- Sb4TeSe5 (space group P21): Meep, on r²SCAN+rVV10 with the gap of HSE06 WGP ER (λ = 365 nm) 53.1 dB, wire-grid polarizer transmittance at 365 nm 59 %
- Sr3Al2P4 (space group C2/c): r²SCAN+rVV10 magnetic moment 0.0 μB/atom